Computed values

MgSiN2 in P3m1 by PBEsol => maximum phonon frequency at Γ (simulation cell) 1039 cm^-1
Sn₂Ge₅Si in P3m1, trigonal, neutral germanium antisite on the silicon site, calculated in a cell of 32 atoms by PBEsol => theoretical occupied-unoccupied gap 0.000 eV